Within PBEsol, a (010)-oriented surface of BaCuBiSe3 in P2_1/m (slab thickness = 8.3 Å) is found to have a surface energy of 0.44 J/m2.